Calculated properties

| Compound | System | Functional | Remark | Bond length F-N [Å] | Height above the adsorbate-free surface's top heavy atom [Å] |
|---|---|---|---|---|---|
| amorphous HfO2 with 6.7 OH per nm² | F atom (bonded to N; one of 3 alike) of intact adsorbed NF3, coverage 0.84 per nm² | r2SCAN+rVV10 | one small patch, and a learned potential made the glass | 1.37 | -0.1 |